{"compound": "zinc blende InP", "space_group": "F-43m", "observed": "longitudinal speed of sound = 5.13 km/s, transverse speed of sound = 3.1 km/s (zincblende, 300 K), Debye temperature = 321 K (zincblende, 300 K)", "method": "rVV10", "longitudinal speed of sound [km/s]": 4.65, "transverse speed of sound [km/s]": 2.55, "Debye temperature [K]": 281}
{"compound": "filled skutterudite PrRu4P12", "observed": "a = 8.042 Å (filled skutterudite)", "method": "LAK", "lattice constant a [Å]": 8.136}